Simulation summary

## ferroelectric Pca2_1 HfO2(111) film sandwiched between Ru(0001) electrodes under short-circuit conditions, 6 cation planes thick, hcp Ru strained to fit the film, abrupt single-domain model, polarization counted from cubic fluorite, with 1/2 N added for each outermost cation at its top interface, at the bottom electrode
RPBE on r²SCAN+rVV10 geometries results
remark: the same calculation in r2SCAN+rVV10 missed its lab check; includes any change in the interface's bonding
n-type Schottky barrier for P away from the electrode relative to P toward it: -0.13 eV

## a shorted capacitor of polar (Pca21) Hf0.5Zr0.5O2 (001) between Mo(110) electrodes, 8 cation planes thick, ordered alloy, bcc Mo strained to fit the film, abrupt single-domain model, polarization counted from cubic fluorite, with V in place of all the outermost cations and 1/2 O added for each outermost cation at its top interface, at the bottom electrode
r²SCAN+rVV10 results
remark: this method missed its lab check; sensitive to spin; includes any change in the interface's bonding
n-type Schottky barrier for P away from the electrode relative to P toward it: 0.22 eV
effective screening length of the electrodes: 0.018 Å

## a shorted capacitor of wurtzite Al0.67Sc0.33N (0001) between Mo(110) electrodes, 8 cation planes thick, ordered alloy with zigzag chains of the rarer cation, bcc Mo strained to fit the film, single domain, with 1/3 O added for each outermost cation at its top interface, at the top electrode
RPBE on r²SCAN+rVV10 geometries results
remark: the same calculation in r2SCAN+rVV10 missed its lab check; an interface reacted; includes any change in the interface's bonding
n-type Schottky barrier for P away from the electrode relative to P toward it: 0.14 eV

## wurtzite-type Al0.86B0.14N(0001) capacitor with N-terminated TaN(111) electrodes at zero bias, 8 cation layers thick, ordered alloy with zigzag minority-cation chains, rock-salt TaN strained to match the film, single domain
PBEsol with a finer k-mesh on r²SCAN+rVV10 geometries results
remark: the same calculation in r2SCAN+rVV10 missed its lab check; an electrode reconstructed; an interface reacted; includes any change in the interface's bonding
n-type Schottky barrier for P away from the electrode relative to P toward it: -0.60 eV

## a shorted capacitor of polar (Pca21) Hf0.5Zr0.5O2 (001) between RuAl(110) electrodes, 8 cation planes thick, ordered alloy, CsCl-type RuAl strained to fit the film, abrupt single-domain model, polarization counted from cubic fluorite, with 1/2 O added for each outermost cation at its top interface, at the bottom electrode
r²SCAN+rVV10 results
remark: this method missed its lab check; includes any change in the interface's bonding
n-type Schottky barrier for P away from the electrode relative to P toward it: -0.08 eV
effective screening length of the electrodes: -0.006 Å

## ferroelectric Pca2_1 Hf0.5Zr0.5O2(111) film sandwiched between Ru(0001) electrodes under short-circuit conditions, 6 cation planes thick, ordered alloy, hcp Ru strained to fit the film, abrupt single-domain model, polarization counted from cubic fluorite, with Al in place of the metal of the electrode's first plane at its top interface, at the top electrode
LDA on r²SCAN+rVV10 geometries results
remark: the same calculation in r2SCAN+rVV10 missed its lab check; includes any change in the interface's bonding
n-type Schottky barrier for P away from the electrode relative to P toward it: -0.20 eV

## a shorted capacitor of polar (Pca21) HfO2 (001) between Mo(110) electrodes, 10 cation planes thick, bcc Mo strained to fit the film, abrupt single-domain model, polarization counted from cubic fluorite
LDA on r²SCAN+rVV10 geometries results
remark: the same calculation in r2SCAN+rVV10 missed its lab check; includes any change in the interface's bonding
n-type Schottky barrier for P away from the electrode relative to P toward it: -0.42 eV

## a shorted capacitor of polar (Pca21) Hf0.5Zr0.5O2 (111) between Pt(111) electrodes, 6 cation planes thick, ordered alloy, fcc Pt strained to fit the film, abrupt single-domain model, polarization counted from cubic fluorite, with W in place of all the outermost cations and 1 O added for each outermost cation at its top interface, at the top electrode
PBEsol with a finer k-mesh on r²SCAN+rVV10 geometries results
remark: the same calculation in r2SCAN+rVV10 missed its lab check; an electrode reconstructed; sensitive to spin; includes any change in the interface's bonding
n-type Schottky barrier for P away from the electrode relative to P toward it: 0.33 eV

## a shorted capacitor of polar (Pca21) Hf0.5Zr0.5O2 (001) on Ti-ended TiN(111) and under Nb-ended NbN(111), 8 cation planes thick, ordered alloy, rock-salt TiN and rock-salt NbN strained to fit the film, abrupt single-domain model, polarization counted from cubic fluorite, at the top electrode
RPBE on r²SCAN+rVV10 geometries results
remark: the same calculation in r2SCAN+rVV10 missed its lab check; an electrode reconstructed; a band edge may be pinned at the Fermi level; electrons in the film probably pin an interface's barrier; includes any change in the interface's bonding
n-type Schottky barrier for P away from the electrode relative to P toward it: 0.59 eV

## ferroelectric Pca2_1 Hf0.5Zr0.5O2(001) film sandwiched between W(110) electrodes under short-circuit conditions, 8 cation planes thick, ordered alloy, bcc W strained to fit the film, abrupt single-domain model, polarization counted from cubic fluorite, with 1/2 O removed and 1/2 N added for each outermost cation at its top interface, at the top electrode
r²SCAN+rVV10 results
remark: this method missed its lab check; includes any change in the interface's bonding
n-type Schottky barrier for P away from the electrode relative to P toward it: 0.32 eV
effective screening length of the electrodes: 0.026 Å

## a shorted capacitor of wurtzite Al0.86B0.14N (0001) between Ir(111) electrodes, 8 cation planes thick, ordered alloy with zigzag chains of the rarer cation, fcc Ir strained to fit the film, abrupt single-domain model
r²SCAN+rVV10 results
remark: this method missed its lab check; includes any change in the interface's bonding
n-type Schottky barrier for P away from the electrode relative to P toward it: 0.70 eV
effective screening length of the electrodes: 0.023 Å

## Ru(0001)/w-Al0.86B0.14N(0001)/Ru(0001) junction in short circuit, 8 cation planes across the film, ordered cation sublattice with zigzag chains of the minority species, film's in-plane lattice imposed on hcp Ru, no domain walls
PBEsol with a finer k-mesh on r²SCAN+rVV10 geometries results
remark: the same calculation in r2SCAN+rVV10 missed its lab check; an interface reacted; includes any change in the interface's bonding
n-type Schottky barrier for P away from the electrode relative to P toward it: -0.63 eV

## MFM capacitor at 0 V (ferroelectric: Pca21 Hf0.5Zr0.5O2 (111), both electrodes: Rh (111)), 6 cation planes thick, ordered alloy, fcc Rh strained to fit the film, abrupt single-domain model, polarization counted from cubic fluorite, with 1/2 N added for each outermost cation at its top interface, at the bottom electrode
PBEsol on r²SCAN+rVV10 geometries results
remark: the same calculation in r2SCAN+rVV10 missed its lab check; includes any change in the interface's bonding
n-type Schottky barrier for P away from the electrode relative to P toward it: -0.08 eV

## short-circuited metal-ferroelectric-metal stack of orthorhombic Pca2_1 HfO2(001) with LaO-terminated LaNiO3(001) on both sides, film thickness 8 cation planes, cubic perovskite LaNiO3 matched to the film, single-domain model with abrupt interfaces, polarization counted from cubic fluorite
spin-polarized r²SCAN+rVV10 on geometries relaxed without spin results
remark: the same calculation in r2SCAN+rVV10 missed its lab check; the electrode is strained by up to 6.6%; an electrode reconstructed; includes any change in the interface's bonding
n-type Schottky barrier for P away from the electrode relative to P toward it: 0.34 eV

## shorted capacitor of polar (Pca21) Hf0.5Zr0.5O2 (001) on Ti-ended TiN(111) and under Ta(110), 8 cation planes thick, ordered alloy, rock-salt TiN and bcc Ta strained to fit the film, abrupt single-domain model, polarization counted from cubic fluorite, at the top electrode
TASK on r²SCAN+rVV10 geometries results
remark: the same calculation in r2SCAN+rVV10 missed its lab check; includes any change in the interface's bonding
n-type Schottky barrier for P away from the electrode relative to P toward it: -0.75 eV

## MFM capacitor at 0 V (ferroelectric: Pca21 Hf0.5Zr0.5O2 (111), both electrodes: Ir (111)), 6 cation planes thick, ordered alloy, fcc Ir strained to fit the film, abrupt single-domain model, polarization counted from cubic fluorite, with 1/2 F added for each outermost cation at its top interface, at the top electrode
PBEsol on r²SCAN+rVV10 geometries results
remark: the same calculation in r2SCAN+rVV10 missed its lab check; includes any change in the interface's bonding
n-type Schottky barrier for P away from the electrode relative to P toward it: -0.10 eV

## ferroelectric t-BaTiO3(001) (P4mm) between (001)-oriented platinum plates with no voltage across them, 17 cation planes thick, ending in BaO, fcc Pt strained to fit the film, abrupt single-domain model, with Sr in place of all the outermost cations at its top interface, at the top electrode
RPBE on r²SCAN+rVV10 geometries results
remark: the same calculation in r2SCAN+rVV10 missed its lab check; includes any change in the interface's bonding
n-type Schottky barrier for P away from the electrode relative to P toward it: 0.32 eV

## shorted metal-ferroelectric-metal structure of Pca2_1 HfO2(001) with Zr-terminated ZrN(111) as top and bottom electrodes, d = 8 cation planes, B1-phase ZrN strained to be commensurate with the film, one domain, abrupt junctions, P referred to the cubic fluorite parent phase
PBEsol on r²SCAN+rVV10 geometries results
remark: the same calculation in r2SCAN+rVV10 missed its lab check; the electrode is strained by up to 6.9%; includes any change in the interface's bonding
n-type Schottky barrier for P away from the electrode relative to P toward it: 0.38 eV

## a shorted capacitor of polar (Pca21) Hf0.5Zr0.5O2 (001) between Ta-ended TaN(111) electrodes, 8 cation planes thick, ordered alloy, rock-salt TaN strained to fit the film, abrupt single-domain model, polarization counted from cubic fluorite, with 1/2 O added for each outermost cation at its top interface, at the bottom electrode
RPBE on r²SCAN+rVV10 geometries results
remark: the same calculation in r2SCAN+rVV10 missed its lab check; an electrode reconstructed; includes any change in the interface's bonding
n-type Schottky barrier for P away from the electrode relative to P toward it: -0.72 eV

## ferroelectric Pca2_1 ZrO2(001) film sandwiched between Mo(110) electrodes under short-circuit conditions, 8 cation planes thick, bcc Mo strained to fit the film, abrupt single-domain model, polarization counted from cubic fluorite, with 1/2 H added for each outermost cation at its top interface, at the top electrode
LDA on r²SCAN+rVV10 geometries results
remark: the same calculation in r2SCAN+rVV10 missed its lab check; includes any change in the interface's bonding
n-type Schottky barrier for P away from the electrode relative to P toward it: 0.21 eV

## ferroelectric Pca2_1 HfO2(001) film sandwiched between Nb(110) electrodes under short-circuit conditions, 8 cation layers in the film, Nb (bcc, Im-3m) strained to the film's in-plane lattice, sharp-interface monodomain model, P defined with respect to cubic fluorite
RPBE on r²SCAN+rVV10 geometries results
remark: the same calculation in r2SCAN+rVV10 missed its lab check; includes any change in the interface's bonding
n-type Schottky barrier for P away from the electrode relative to P toward it: -0.47 eV

## a shorted capacitor of polar (Pca21) HfO2 (001) between Ti(0001) electrodes, 8 cation planes thick, hcp Ti strained to fit the film, abrupt single-domain model, polarization counted from cubic fluorite
PBEsol on r²SCAN+rVV10 geometries results
remark: the same calculation in r2SCAN+rVV10 missed its lab check; includes any change in the interface's bonding
n-type Schottky barrier for P away from the electrode relative to P toward it: 0.21 eV

## a shorted capacitor of wurtzite Ga0.67Sc0.33N (0001) between N-ended VN(111) electrodes, 8 cation planes thick, ordered alloy with zigzag chains of the rarer cation, rock-salt VN strained to fit the film, abrupt single-domain model
PBEsol with a finer k-mesh on r²SCAN+rVV10 geometries results
remark: the same calculation in r2SCAN+rVV10 missed its lab check; an electrode reconstructed; includes any change in the interface's bonding
n-type Schottky barrier for P away from the electrode relative to P toward it: 0.34 eV

## short-circuited Pt(111)/wurtzite Al0.67Sc0.33N(0001)/Pt(111) capacitor, 8 cation planes thick, ordered alloy with zigzag chains of the rarer cation, fcc Pt strained to fit the film, abrupt single-domain model, with Al in place of the metal of the electrode's first plane at its top interface, at the bottom electrode
RPBE on r²SCAN+rVV10 geometries results
remark: the same calculation in r2SCAN+rVV10 missed its lab check; an electrode reconstructed; includes any change in the interface's bonding
n-type Schottky barrier for P away from the electrode relative to P toward it: -0.39 eV